First-principles data

formula	symmetry	system	functional	remark	surface energy [J/m²]
(010) Ba$_3$SiI$_2$ surface	No. 70	3.5 Å thick	HSE06	-	0.31
(11$\bar{2}$0) CsClF$_6$ surface	No. 148	3.9 Å thick	SevenNet-l3i5 (machine-learned potential)	-	0.04
(100) AgBGeO$_4$ surface	No. 82	4.9 Å thick	r2SCAN	-	0.55
(11$\bar{2}$0) CuRh$_3$ surface	No. 187	6.7 Å thick	r2SCAN	-	2.38
(10$\bar{1}$0) Ga$_3$RuSr$_2$ surface	No. 194	5.0 Å thick	PET-OMAD-S (machine-learned potential)	-	0.62
(100) AuV$_8$ surface	No. 139	17.7 Å thick	r²SCAN+SOC	doubtful: it includes the strain energy of another functional's geometry	3.02
BaPd2Sn2	P4/nmm	(100) surface, 7.1 Å film	PBEsol	-	0.87
ScTiSi	P4/nmm	(001) surface, 7.2 Å film	r2SCAN	-	1.06
(100) Cs$_2$Te$_3$ surface	No. 71	6.6 Å thick	PBEsol	-	0.42
Au5Ag2In3	C2/c	(001) surface, 10.3 Å film	r²SCAN+SOC	doubtful: it includes the strain energy of another functional's geometry	0.83
(110) AlFeMnW surface	No. 216	10.3 Å thick	SOGGA	doubtful: it includes the strain energy of another functional's geometry	3.25
Mg4Pd5Cu	P4/mmm	(110) surface, 8.9 Å film	r2SCAN	-	1.26